According to PET-MAD-S 1.6 (machine-learned potential), Sc2RuPd (space group P4/mmm, No. 123) (remark: without LO-TO splitting) has a highest zone-center phonon frequency of 313 cm-1.
According to r2SCAN+rVV10, an isolated sheet of Mn2CoO6 has an electron affinity of 7.63 eV.
According to PBEsol, the (11-20) surface of BaAgP (space group P63/mmc) (4.4 Å film) has an electron affinity of 2.40 eV.
In the lab, GaN (2H, P63mc) shows a band gap of 3.4 eV. At the DD-r2SCANH level, B1 gallium nitride shows a theoretical widest gap near the Fermi level of 2.136 eV and a theoretical gap between filled and empty levels of 2.136 eV.
According to LDA, the (100) surface plane of SnSe3 (space group P2_1/m, No. 11) (11.2 Å thick layer) (remark: doubtful: it includes the strain energy of another functional's geometry) has a surface energy of 0.27 J/m2.
At the GW (G0W0@r2SCAN) level, the (100) surface plane of Rb2TiCl4Br2 (space group I4/mmm, No. 139) (3.6 Å thick layer) shows a theoretical smallest direct gap of 6.033 eV.
At the r2SCAN level, Mg substituting for Ag in AgCu4Bi (space group F-43m, No. 216) (1-in-4 replacement) shows a substitution energy of -0.78 eV.
According to mBEEF, In substituting for Cd (site 3 of 3) in MgCd5Te6 (space group P2, No. 3) (1-in-10 replacement) (remark: doubtful: it includes the strain energy of another functional's geometry) has a substitution energy of 0.92 eV.
According to r2SCAN+D3(BJ), scandium(III) sulfide (space group P-3m1, No. 164) has a mean electron effective mass of 0.66 m_e.
In experiments on undoped Cu2CdSiS4 (orthorhombic, Pmn21), the band gap is 2.45 eV. According to evGW0@r2SCAN, Zr substituting for Cd in wurtz-stannite Cu2CdSiS4 (1-in-4 replacement) has a theoretical widest gap near the Fermi level of 1.514 eV.
At the PBEsol level, P substituting for S (site 1 of 3) in Pt4S4SeTe3 (space group Cm) (1 in 12) shows a substitution energy of 0.08 eV.
At the HSE06 level, the (110) surface plane of LaY5Al4 (space group P4/mmm, No. 123) (5.0 Å thick layer) (remark: doubtful: it includes the strain energy of another functional's geometry) shows a surface energy of 1.04 J/m2.
According to PET-OMat-S+D3(BJ) (machine-learned potential), Hf substituting for Sc in Li2YScSe4 (space group P2/m) (1 in 4) has a substitution energy of 1.19 eV.
At the HISS level, ZrTiSn (space group I4/mmm) (remark: doubtful) shows a largest spin moment on one atom of 1.100 μB.
At the r2SCAN level, Mg4YCu2 (space group R-3m, No. 166) shows a volume of 19.7 Å³/atom.
At the PBEsol level, the (110) surface of RuCoCuAl (space group F-43m) (4.1 Å film) shows a net magnetic moment of 0.60 μB/atom.